DFT results

O adsorbed on monolayer Re on W(110) by the mean of r2SCAN and BEEF-vdW => O adsorption energy at 1/4 ML -3.44 eV, O adsorption energy from 1/4 to 1/2 ML -3.18 eV, O adsorption energy from 1/2 to 1 ML -2.67 eV, change in work function at 1/4 ML 0.23 eV, upright O vibration at 1/4 ML 497 cm⁻¹, energy of swapping the top two layers under oxygen -0.12 eV/atom
a (11-24) grain boundary in Ru, second form, with S in hole 1 by PET-MAD (a learned potential) => segregation energy per defect -1.55 eV, excess volume 0.575 Å
Σ17(223) grain boundary in Cu with Si in hole 1 and Si in hole 2 and its tight atom taken out by PET-MAD (a learned potential) => segregation energy per defect -0.377 eV, boundary energy 0.747 J/m², excess volume 1.02 Å
Si hopping along S(for O)-Sn(for Si⁴⁺)-O at a rough Si(001)/SiO2 interface (around 13: Si-O-Si 132° and 121°) at +6.0% strain by PET-MAD (a learned potential) => formation energy relative to the atom in crystalline Si 1.93 eV, energy change in the hop -0.655 eV